Calculated properties

DFT-PBEsol predicts that a (101̄2) slab of Hf₅Ge₃ in P6₃/mcm has a γ_surf of 2.0 J/m².
r2SCAN+rVV10 gives a (021) slab of HfAu₃ in Pmmn a γ_surf of 1.5 J/m².
r2SCAN+rVV10 predicts that a (101) slab of BaBS₃ in P1 has a γ_surf of 0.5 J/m².
DFT-r2SCAN gives a (0001) slab of Ti₂Ga in P6₃/mmc a γ_surf of 1.8 J/m².
DFT-r2SCAN predicts that a (111) slab of ScAsS in P4/nmm has a γ_surf of 0.6 J/m².
DFT-r2SCAN gives the (101) surface of MgAs2 in I4122 a γ_surf of 0.7 J/m².
DFT-r2SCAN gives a (010) slab of Ca₄Hf₄O₁₁ in Pm a γ_surf of 1.1 J/m².
DFT-PBEsol predicts that a (113) slab of WMo in Cmmm has a γ_surf of 3.5 J/m².
r2SCAN+rVV10 gives a (211) slab of half-Heusler LiInGe a γ_surf of 0.9 J/m².
DFT-r2SCAN gives a (100) slab of Y₆Ir₅ in Immm a γ_surf of 1.4 J/m².
DFT-r2SCAN predicts that a (101̄1) slab of NaLa₁₂Ag₃Ge₄S₂₈ in P3 (remark: may be polar) has a γ_surf of 0.7 J/m².
DFT-r2SCAN predicts that a (112̄3) slab of Zn₅TeSe₄ in R3m has a γ_surf of 0.5 J/m².
DFT-r2SCAN gives a (310) slab of MgCd₄Te₅ in I4̄ a γ_surf of 0.4 J/m².
r2SCAN+rVV10 gives a (211) slab of BaTl₈ in I4/mmm a γ_surf of 0.6 J/m².
DFT-r2SCAN predicts that a (101) slab of BeGa₂SiN₄ in I4̄2m has a γ_surf of 2.7 J/m².
DFT-r2SCAN predicts that the (11-20) surface of Nb6Cu7 in R-3m has a γ_surf of 2.3 J/m².